Calculated properties

Nb₄C₂SeSTe₂ (space group No. 8) by rev-vdW-DF2 (remark: doubtful: it includes the strain energy of another functional's geometry) → enthalpy of mixing ΔH_mix from the P3m1 end members Nb₂CSTe and Nb₂CSeTe 0.778 meV atom⁻¹